Within PET-OMAD-S (machine-learned potential), ZrSi3CGe3 in Amm2 is found to have an atomic volume of 16.2 Å^3/atom.
Within r2SCAN+SOC, In3Al2Sb2As3 in R3m is found to have a calculated band gap of 0.00 eV.
Within AM05, Y2Pt3Zn in R-3m is found to have a calculated band gap of 0.00 eV.
Zn4PbGeO8 in F-43m was studied in PBEsol, where its atomic volume equals 11.3 Å^3/atom.
AgSn2Bi3 in Cc was studied in PET-MAD-S 1.6 (machine-learned potential), where its E_form equals 0.15 eV atom⁻¹.
Within PBEsol, Zr2RuPd in Fm-3m is found to have an E_form of -0.59 eV atom⁻¹.
HgYAuGa in F-43m was studied in PBEsol, where its atomic volume equals 20.0 Å^3/atom.
HfWO4 in I41md was studied in PBEsol, where its E_form equals -2.61 eV atom⁻¹.
TiMo4 in R-3m was studied in EAM (force field), where its atomic volume equals 16.0 Å^3/atom.
Within HSE06, Hf3NbN4 in I4/mmm is found to have an E_form of -1.59 eV atom⁻¹.
Within r2SCAN, Cu2CdGeS3Se in Cm is found to have an E_form of -0.51 eV atom⁻¹.
Within BLYP, BaGaAlS4 in P4/nbm (remark: doubtful) is found to have a hole effective mass mh* harmonically averaged over directions of 0.818 mₑ.
Within optB86b-vdW, BaNi3O4 in Cmmm (using the BaCu3O4 cell parameters) is found to have a density of states N(E) averaged over approximately EF ± 0.2 eV of 0.549 states/eV per atom, a spin polarisation in the vicinity of the Fermi level of -76.97 % and a largest single-site spin moment (m_max) of 1.009 μ_B.
BeS in P63/mmc was studied in HSE06+D3(BJ), where its calculated band gap equals 2.26 eV. In the lab, BeS (F-43m) shows a band gap of 5.5 eV.
CuAu-ordered CuInS2 in P-4m2 was studied in r2SCAN0, where its calculated direct gap Eg,dir equals 2.015 eV. Experimentally, CuInS2 (I-42d) has a band gap of 1.53 eV (bulk).
HfZrNbN3 in P63mc was studied in LDA, where its atomic volume equals 11.0 Å^3/atom.
BaSrNF in R3m was studied in r2SCAN, where its calculated direct gap Eg,dir equals 2.285 eV.
Within HSE06, Bi2O2Te in I4/mmm is found to have a calculated band gap of 0.28 eV.
Within evGW0@r2SCAN, Pb2Ge3SeTe4 in Imm2 is found to have a calculated direct gap Eg,dir of 0.752 eV.
TiSSe in P3m1 was studied in HSE06+D3(BJ), where its calculated band gap equals 0.00 eV.
Within PET-OMat-S (machine-learned potential), NbCoSi in F-43m is found to have an E_form of -0.60 eV atom⁻¹.
Within HSE06, BaSrTe2 in R3m is found to have a calculated band gap of 2.46 eV.
Within PBEsol, La2AlInO6 in P21/c is found to have a hole effective mass mh* harmonically averaged over directions of 1.432 mₑ, a shear modulus (VRH average) of 76.14 GPa, a Young's modulus E in the Hill approximation of 198.4 GPa, a Hill-averaged Poisson ratio of 0.303 and an isotropic aggregate VP of 6.246 km/s.
K2SrSnTe4 in I-42m (-1.5% strain applied along the [100] axis) was studied in r2SCAN (remark: without LO-TO splitting), where its highest-frequency Γ mode without LO–TO splitting equals 180 cm⁻¹.